First-principles data

According to r2SCAN meta-GGA, Nb5Ta7Li4O32 in P1 has a density of 6.862 g/cm³, a mean distance to the nearest neighbour of 1.904 Å, a lattice constant a of 5.037 Å, a lattice constant b of 7.474 Å, a lattice constant c of 14.89 Å and a mean distance from Nb to its 5 nearest neighbours of 1.959 Å.

At the r2SCAN+SOC level, neutral C_i in MoNbTa6 in Cmmm (pure-element reservoirs, 32-atom supercell) (remark: doubtful: it includes the strain energy of another functional's geometry) shows a formation energy of -1.30 eV.